Relaxed structures from a DFT study of an ordered monolayer of the amine C4H11N (R-NH2 → RNH2*, R = butyl) on bare ZrN(100)

They can include metastable forms, forms that only their symmetry keeps from distorting, and reference structures, such as a clean host or a free molecule. Many lattices were held, and may come from another functional. Learned potentials proposed many of the starting structures, and made any amorphous part.

A slab (4 C, 11 H, 9 N and 8 Zr atoms), relaxed in rev-vdW-DF2 with the first 8 atoms held:
32
Lattice="4.4883 0.8977 0 -0.8977 4.4883 0 0 0 36" pbc="T T F"
N 0 0 1
Zr 2.244 0.449 1
Zr -0.449 2.244 1
N 1.795 2.693 1
Zr 0 0 3.289
N 2.244 0.449 3.289
N -0.449 2.244 3.289
Zr 1.795 2.693 3.289
N 0.001 0.001 5.6
Zr 2.247 0.45 5.611
Zr -0.447 2.244 5.61
N 1.796 2.693 5.607
Zr -0.891 4.486 7.793
N 2.25 0.452 7.947
N -0.445 2.241 7.94
Zr 1.793 2.698 7.867
H 3.08 2.493 10.272
N 2.081 2.741 10.307
H 1.042 0.953 10.632
H 2.033 3.723 10.607
C 1.341 1.848 11.219
H 0.407 2.364 11.507
H 3.068 0.942 12.135
C 2.112 1.401 12.462
H 1.539 0.59 12.951
H 2.984 3.309 13.007
C 2.405 2.497 13.485
H 1.45 2.954 13.808
H 4.134 1.538 14.409
C 3.165 1.976 14.704
H 2.592 1.188 15.222
H 3.366 2.778 15.431

A slab (4 C, 11 H, 9 N and 8 Zr atoms), relaxed in rev-vdW-DF2 with the first 8 atoms held:
32
Lattice="4.4883 0.8977 0 -0.8977 4.4883 0 0 0 36" pbc="T T F"
N 0 0 1
Zr 2.244 0.449 1
Zr -0.449 2.244 1
N 1.795 2.693 1
Zr 0 0 3.289
N 2.244 0.449 3.289
N -0.449 2.244 3.289
Zr 1.795 2.693 3.289
Zr -0.447 2.244 5.609
N 1.796 2.693 5.602
N -0.897 4.487 5.61
Zr 1.348 4.936 5.608
Zr 1.806 2.688 7.798
Zr 4.484 0.9 7.872
N -0.443 2.243 7.942
N 1.35 4.934 7.933
N 0.284 0.066 10.3
H 0.334 4.148 10.306
H 0.4 1.062 10.542
H 2.695 3.805 10.841
C 3.025 4.765 11.291
H 3.014 0.889 11.435
H 0.148 3.003 12.423
C 3.725 4.499 12.623
H -0.414 4.559 13.055
H 2.468 2.83 13.168
C 2.847 3.761 13.634
H 1.956 4.374 13.861
H -0.03 1.883 14.733
C 3.583 3.423 14.93
H -0.541 3.438 15.431
H 2.929 2.891 15.638

A slab (4 C, 11 H, 9 N and 8 Zr atoms), relaxed in rev-vdW-DF2 with the first 8 atoms held:
32
Lattice="4.4883 0.8977 0 -0.8977 4.4883 0 0 0 36" pbc="T T F"
N 0 0 1
Zr 2.244 0.449 1
Zr -0.449 2.244 1
N 1.795 2.693 1
Zr 0 0 3.289
N 2.244 0.449 3.289
N -0.449 2.244 3.289
Zr 1.795 2.693 3.289
Zr -0.449 2.244 5.607
N 1.795 2.693 5.603
Zr 1.347 4.936 5.61
N 3.59 5.385 5.609
Zr 1.796 2.684 7.8
Zr -0.001 0.004 7.871
N 4.038 3.14 7.93
N 1.347 4.934 7.945
N -0.75 4.29 10.297
H 0.259 4.097 10.399
H 3.248 4.298 10.469
H 3.136 1.953 11.031
H 0.287 1.741 11.051
C 4.195 1.721 11.263
H 0.982 4.169 12.517
C 4.353 1.32 12.731
H 2.968 4.83 12.891
H 1.761 1.345 13.105
C 1.308 0.344 13.198
H 3.808 2.049 13.362
C 0.55 4.324 14.631
H 0.13 3.308 14.731
H 1.604 4.283 14.951
H 0.908 0.488 15.338

A slab (8 C, 22 H, 22 N and 20 Zr atoms), relaxed in rev-vdW-DF2 with the first 20 atoms held:
72
Lattice="0 11.6696 0 -4.4883 -0.8977 0 0 0 36" pbc="T T F"
Zr -2.244 -0.449 1
N 0 0 1
N -2.693 1.795 1
Zr -0.449 2.244 1
Zr -3.142 4.04 1
N -0.898 4.488 1
N -3.591 6.284 1
Zr -1.346 6.732 1
Zr -4.04 8.528 1
N -1.795 8.977 1
N -2.244 -0.449 3.289
Zr 0 0 3.289
Zr -2.693 1.795 3.289
N -0.449 2.244 3.289
N -3.142 4.04 3.289
Zr -0.898 4.488 3.289
Zr -3.591 6.284 3.289
N -1.346 6.732 3.289
N -4.04 8.528 3.289
Zr -1.795 8.977 3.289
Zr -2.246 -0.448 5.588
N -0.004 0.005 5.598
N -2.695 1.795 5.601
Zr -0.45 2.243 5.596
Zr -3.14 4.038 5.588
N -0.895 4.484 5.596
N -3.589 6.287 5.595
Zr -1.343 6.719 5.585
Zr -4.041 8.54 5.587
N -1.795 8.973 5.597
Zr -2.698 1.796 7.77
Zr -0.888 4.502 7.843
Zr -3.591 6.285 7.767
Zr -1.791 8.971 7.769
Zr -0.009 11.656 7.845
N -0.45 2.242 7.93
N -3.138 4.043 7.925
N -1.344 6.739 7.925
N -4.039 8.52 7.928
N -2.246 11.217 7.924
H -1.125 3.196 10.225
H -3.346 -0.308 10.254
N -1.089 4.223 10.289
N -4.173 10.748 10.281
H -3.981 5.536 10.395
H -2.046 4.538 10.478
H -3.832 9.807 10.513
H -0.519 8.799 10.631
H -1.282 1.23 10.795
H -1.922 6.769 10.788
H -3.703 3.211 11.19
C -0.661 0.448 11.278
C -0.169 4.638 11.365
C -4.427 5.246 11.371
H -1.344 11.282 11.504
C -1.199 6.975 11.599
C -0.914 8.475 11.614
H -1.832 9.051 11.822
H -3.683 5.483 12.154
H -3.809 0.898 12.287
H -0.539 4.321 12.362
H -0.169 8.741 12.386
C -0.036 0.995 12.559
H -1.67 6.67 12.552
H -3.928 -0.698 13.048
H -1.699 2.294 13.026
C -1.067 1.546 13.544
H -1.75 0.733 13.851
H -4.251 2.113 14.504
C -0.431 2.179 14.781
H -4.318 0.543 15.337
H -1.193 2.576 15.469

A slab (8 C, 22 H, 22 N and 20 Zr atoms), relaxed in rev-vdW-DF2 with the first 20 atoms held:
72
Lattice="-3.5906 6.2836 0 -6.2836 -3.5906 0 0 0 36" pbc="T T F"
Zr -6.732 -1.347 1
N -4.488 -0.898 1
Zr -2.244 -0.449 1
N 0 0 1
N -7.181 0.898 1
Zr -4.937 1.346 1
N -2.693 1.795 1
Zr -7.63 3.142 1
N -5.386 3.591 1
Zr -3.142 4.04 1
N -6.732 -1.347 3.289
Zr -4.488 -0.898 3.289
N -2.244 -0.449 3.289
Zr 0 0 3.289
Zr -7.181 0.898 3.289
N -4.937 1.346 3.289
Zr -2.693 1.795 3.289
N -7.63 3.142 3.289
Zr -5.386 3.591 3.289
N -3.142 4.04 3.289
N -6.283 -3.584 5.616
Zr -6.736 -1.332 5.585
N -4.49 -0.899 5.608
Zr -2.243 -0.465 5.586
N -7.187 0.894 5.595
Zr -4.952 1.36 5.591
N -2.695 1.789 5.613
Zr -7.619 3.127 5.593
N -5.382 3.593 5.594
Zr -3.145 4.039 5.592
Zr -4.493 -0.895 7.774
Zr -0.007 0.006 7.782
Zr -7.169 0.891 7.842
Zr -2.703 1.781 7.776
Zr -5.381 3.601 7.845
N -6.735 -1.352 7.909
N -2.248 -0.444 7.924
N -4.936 1.342 7.942
N -7.641 3.142 7.937
N -3.145 4.038 7.926
H -8.532 0.387 10.043
H -6.774 3.297 10.039
N -7.562 0.635 10.294
N -5.794 3.533 10.268
H -6.925 -1.338 10.456
H -5.348 2.685 10.635
H -4.987 0.317 10.687
H -3.811 5.416 10.696
H -2.643 -0.777 10.788
H -7.635 1.494 10.85
C -6.955 -0.444 11.103
C -5.734 4.633 11.246
C -5.548 -0.081 11.56
C -4.298 4.987 11.598
H -3.747 4.059 11.847
H -5.027 -1.003 11.871
H -7.581 -0.682 11.989
H -3.511 1.677 12.247
H -6.286 4.378 12.175
H -8.453 3.068 12.283
H -1.094 0.63 12.496
H -6.058 1.84 12.46
C -5.501 0.92 12.719
C -0.59 -0.315 12.762
C -4.071 1.284 13.114
C -9.011 2.654 13.143
H -3.526 0.397 13.475
H -8.502 1.728 13.46
H -6.032 0.488 13.588
H -4.72 5.565 13.639
H -4.043 2.045 13.911
H -5.34 -2.903 13.967

A slab (8 C, 22 H, 22 N and 20 Zr atoms), relaxed in rev-vdW-DF2 with the first 20 atoms held:
72
Lattice="0 11.6696 0 -4.4883 -0.8977 0 0 0 36" pbc="T T F"
Zr -2.244 -0.449 1
N 0 0 1
N -2.693 1.795 1
Zr -0.449 2.244 1
Zr -3.142 4.04 1
N -0.898 4.488 1
N -3.591 6.284 1
Zr -1.346 6.732 1
Zr -4.04 8.528 1
N -1.795 8.977 1
N -2.244 -0.449 3.289
Zr 0 0 3.289
Zr -2.693 1.795 3.289
N -0.449 2.244 3.289
N -3.142 4.04 3.289
Zr -0.898 4.488 3.289
Zr -3.591 6.284 3.289
N -1.346 6.732 3.289
N -4.04 8.528 3.289
Zr -1.795 8.977 3.289
N -4.488 -0.897 5.601
Zr -2.245 -0.447 5.597
N -2.693 1.793 5.604
Zr -0.449 2.244 5.588
Zr -3.143 4.028 5.583
N -0.901 4.492 5.6
N -3.592 6.28 5.604
Zr -1.352 6.747 5.584
Zr -4.04 8.532 5.585
N -1.798 8.982 5.594
Zr -0.007 0.004 7.775
Zr -2.686 1.795 7.85
Zr -0.913 4.497 7.774
Zr -3.596 6.285 7.778
Zr -1.787 8.968 7.841
N -2.245 -0.448 7.927
N -0.452 2.249 7.926
N -3.15 4.045 7.912
N -1.351 6.73 7.921
N -4.038 8.528 7.923
H -3.501 3.043 10.069
N -3.072 2.125 10.278
N -1.882 9.165 10.283
H -2.489 9.996 10.288
H -3.842 1.477 10.482
H -3.12 7.479 10.475
H -0.969 9.469 10.642
H -0.731 6.785 10.819
H -0.851 0.596 10.99
C -2.433 8.072 11.112
H -1.402 3.006 11.163
C -2.169 2.256 11.432
C -1.336 7.175 11.663
C -1.514 0.938 11.814
H -2.505 5.372 11.794
H -2.294 0.158 11.917
H -3.032 8.464 11.958
H -2.704 2.659 12.316
H -0.66 7.778 12.302
H -0.123 4.765 12.407
C -1.905 6.011 12.472
H -3.848 10.165 12.801
H -4.449 0.937 13.029
C -0.735 1.05 13.127
C -0.823 5.178 13.154
H -2.607 6.401 13.233
C -0.088 11.405 13.556
H -1.253 4.334 13.717
H -0.842 10.608 13.674
H -1.42 1.402 13.921
H -0.233 5.789 13.857
H -4.04 10.609 14.513

A slab (4 C, 11 H, 13 N and 12 Zr atoms), relaxed in rev-vdW-DF2 with the first 12 atoms held:
40
Lattice="-3.5906 6.2836 0 -4.4883 -0.8977 0 0 0 36" pbc="T T F"
Zr -2.244 -0.449 1
N 0 0 1
Zr -4.937 1.347 1
N -2.693 1.795 1
N -5.386 3.591 1
Zr -3.142 4.04 1
N -2.244 -0.449 3.289
Zr 0 0 3.289
N -4.937 1.347 3.289
Zr -2.693 1.795 3.289
Zr -5.386 3.591 3.289
N -3.142 4.04 3.289
Zr -2.247 -0.432 5.587
Zr -4.937 1.346 5.585
N -2.693 1.794 5.594
N -5.387 3.597 5.607
Zr -3.137 4.019 5.589
N -3.59 6.277 5.605
Zr -5.385 3.59 7.78
Zr -8.073 5.38 7.777
N -4.939 1.342 7.933
Zr -2.7 1.798 7.852
N -3.14 4.043 7.926
N -5.833 5.828 7.928
H -2.071 0.679 10.314
N -2.606 1.558 10.298
H -5.6 2.097 10.542
H -3.424 4.027 10.459
H -3.537 1.331 10.667
C -1.968 2.604 11.126
H -0.111 0.138 11.314
C -2.949 3.732 11.416
H -5.969 4.41 11.368
C -6.771 4.057 12.044
H -1.57 2.193 12.076
H -3.75 3.359 12.083
C -7.762 5.195 12.281
H -3.693 -0.216 12.755
H -4.112 5.775 12.924
H -6.28 3.778 12.996

A slab (4 C, 11 H, 13 N and 12 Zr atoms), relaxed in rev-vdW-DF2 with the first 12 atoms held:
40
Lattice="-3.5906 6.2836 0 -4.4883 -0.8977 0 0 0 36" pbc="T T F"
Zr -2.244 -0.449 1
N 0 0 1
Zr -4.937 1.347 1
N -2.693 1.795 1
N -5.386 3.591 1
Zr -3.142 4.04 1
N -2.244 -0.449 3.289
Zr 0 0 3.289
N -4.937 1.347 3.289
Zr -2.693 1.795 3.289
Zr -5.386 3.591 3.289
N -3.142 4.04 3.289
Zr -2.244 -0.449 5.588
N 0 0.001 5.595
Zr -4.931 1.331 5.587
N -2.692 1.802 5.606
N -5.384 3.584 5.605
Zr -3.144 4.057 5.589
Zr -2.688 1.803 7.78
Zr -5.379 3.59 7.78
N -2.245 -0.448 7.936
N -4.932 1.353 7.925
N -3.138 4.037 7.923
Zr -3.598 6.277 7.851
N -4.288 -0.598 10.288
H -4.324 0.432 10.277
H -4.893 4.273 10.397
H -6.891 5.429 10.405
H -3.334 4.083 11.183
H -1.61 0.243 11.334
C -4.334 4.536 11.321
C -4.205 6.051 11.398
H -5.694 2.118 11.507
H -0.191 0.055 12.383
H -4.148 1.933 12.372
C -5.147 2.401 12.425
C -5.024 3.921 12.538
H -6.028 4.369 12.662
H -5.68 1.966 13.286
H -4.461 4.184 13.452
